| crystal | symmetry | case | functional | result |
|---|---|---|---|---|
| ScAl | Pm-3m | Cr on Al's site | PBEsol on r2SCAN geometries | magnetic moment on the Cr atom 1.35 μB |
| Ru2Al3 | I4/mmm | Cr migration by the vacancy mechanism, on Al's site, paired with a vacancy of Al | RPBE on r2SCAN geometries | magnetic moment of Cr in the lowest-energy state 1.34 μB |
| hexagonal niobium disilicide | P6222, No. 180 | chromium incorporated on the niobium sublattice | optB86b-vdW on r2SCAN geometries | magnetic moment on the Cr atom 0 μB |
| hexagonal Ti2AlN | P63/mmc, No. 194 | chromium at an interstitial site | PBEsol on r2SCAN geometries | magnetic moment on the Cr atom 1.26 μB |
| orthorhombic dinickel silicide | Pnma, No. 62 | migration of the chromium interstitial, short axis b, intermediate axis a, long axis c | optB86b-vdW on r2SCAN geometries | μ(Cr) at the transition state 1.27 μB |